Computed values

Compound, Theory, Remark, Energy difference E(surface bonds broken) − E(lowest intact form) [eV]
adsorbed Al6 cluster on an α-cristobalite SiO2(101) slab with areal densities of 2.4 nm⁻² for OSi(CH3)3 and 2.4 nm⁻² for OH, r2SCAN+rVV10, "this method missed its lab check; reactions weren't searched for, so a lower one may exist", -3.70
3-atom Ni cluster on TiN(111) capped by 1 ML NH occupying the N sites of the following layer, r2SCAN+rVV10, "an idealized termination; this method missed its lab check; reactions weren't searched for, so a lower one may exist", -0.30
"a 4-atom Rh cluster on Si(111), with one CH3 on each top Si atom", r2SCAN+rVV10, "this method missed its lab check; reactions weren't searched for, so a lower one may exist", 9.92